{"formula": "plattnerite (PbO2)", "case": "under biaxial strain of +1% in the (001) plane", "xc": "DFT (r2SCAN)", "ΔE vs. the undeformed cell [meV/atom]": 1.132, "average in-plane stress (tensile positive) [GPa]": 1.532}
{"formula": "monoclinic KC2N2I", "sg": "No. 12", "case": "+2% [010] uniaxial strain", "xc": "PET-OMat-S+D3(BJ) (machine-learned potential)", "ΔE vs. the undeformed cell [meV/atom]": 0.301, "longitudinal stress in uniaxial tension (+) or compression (−) [GPa]": 0.149}
{"formula": "trigonal potassium magnesium bismuth iodide (KMgBiI6)", "sg": "No. 149", "case": "under biaxial strain of +1.5% in the (0001) plane", "xc": "r²SCAN+rVV10", "ΔE vs. the undeformed cell [meV/atom]": 1.865, "average in-plane stress (tensile positive) [GPa]": 0.478}
{"formula": "cubic nickel germanide (NiGe)", "sg": "No. 198", "case": "+2% [111] uniaxial strain", "xc": "DFT (PBEsol)", "ΔE vs. the undeformed cell [meV/atom]": 1.971, "longitudinal stress in uniaxial tension (+) or compression (−) [GPa]": 2.362}